Calculated properties

DFT-r2SCAN run on orthorhombic GaAg3Ba [Imma, No. 74] finished: Ba 5p electron count per atom (filled states) = 6.0, Ba 5p-band center vs. EF (occupied states) = -14.28 eV, Ag 4d electron count per atom (filled states) = 9.8, Ag 4d-band center vs. EF (occupied states) = -5.02 eV, Ga 4s electron count per atom (filled states) = 1.4, Ga 4s-band center vs. EF (occupied states) = -6.68 eV
DFT-r2SCAN run on Lu2Pt [Pnma] finished: Lu 5d electron count per atom (filled states) = 2.1, Lu 5d-band center vs. EF (occupied states) = -2.26 eV, Lu 4f electron count per atom (filled states) = 14, Lu 4f-band center vs. EF (occupied states) = -4.98 eV, Pt 5d electron count per atom (filled states) = 8.9, Pt 5d-band center vs. EF (occupied states) = -3.75 eV
DFT-r2SCAN run on V6Rh5Ir [C2/m] finished: V 3d electron count per atom (filled states) = 3.8, V 3d-band center vs. EF (occupied states) = -2.30 eV, Rh 4d electron count per atom (filled states) = 8.2, Rh 4d-band center vs. EF (occupied states) = -3.51 eV, Ir 5d electron count per atom (filled states) = 7.9, Ir 5d-band center vs. EF (occupied states) = -3.83 eV
DFT-r2SCAN run on tetragonal AuZr2HfN [P4/mmm, No. 123] finished: Hf 5d electron count per atom (filled states) = 2.8, Hf 5d-band center vs. EF (occupied states) = -2.66 eV, Zr 4d electron count per atom (filled states) = 2.9, Zr 4d-band center vs. EF (occupied states) = -2.53 eV, Au 5d electron count per atom (filled states) = 9.5, Au 5d-band center vs. EF (occupied states) = -5.05 eV